{"formula": "Ir (iridium)", "sg": "Fm-3m, no. 225", "case": "cleavage along a (111) plane doped with Cd at Ir sites, Cd coverage 3.91 atoms nm⁻² or 1 per 4 primitive 1×1 cells, no net cell charge, cleavage through a 2.22 Å interlayer gap", "xc": "r²SCAN+rVV10 on r²SCAN geometries", "remark": "not checked against measurements", "change in the rigid work of separation per Cd atom (from the pure crystal's) [eV]": -0.82, "peak traction (in rigid separation, estimated at r2SCAN's peak opening) [GPa]": 39.8, "relative change in the peak traction (from the pure crystal's, estimated at r2SCAN's peak opening) [%]": -11.6}